crystal  symmetry  system  theory  remark  result
Mn<sub>2</sub>SSe<sub>2</sub>  -  two-dimensional structure, 2L, θ = 180°, Se atop Se  LDA  -  computed band gap 0.0 eV
Ni<sub>2</sub>Pd<sub>2</sub>Si  Cmm2  2/2 SL  r2SCAN  -  formation energy -0.3 eV per atom
CoNi3S4  P-43m  -  PET-OMat-S (machine-learned potential)  -  Poisson's ratio (Hill average) 0.304; longitudinal speed of sound in a polycrystal 3.887 km/s; transverse speed of sound in a polycrystal 2.061 km/s; elastic Debye temperature 267.6 K
Y<sub>2</sub>Pt<sub>4</sub>PbGe  P-3m1  1/1 SL  r2SCAN  -  density of states within about 0.4 eV of the Fermi level 0.424 states/eV per atom
BaSiGe  P2/m  1/1 SL  HSE06  -  density of states within about 0.4 eV of the Fermi level 0.149 states/eV per atom
Ta<sub>2</sub>RhCu<sub>5</sub>  Amm2  -  HSE06  -  density of states within about 0.4 eV of the Fermi level 0.544 states/eV per atom
Co<sub>2</sub>PtPdCuSi  Pmm2  1/1 SL  PBEsol+SOC  -  density of states within about 0.4 eV of the Fermi level 0.987 states/eV per atom; largest spin moment on one atom 1.276 μB; largest orbital moment on one atom, in size 0.092 μB
Ti<sub>3</sub>Pt  Pm-3m  -  mBEEF  doubtful: it includes the strain energy of another functional's geometry  formation energy -0.6 eV per atom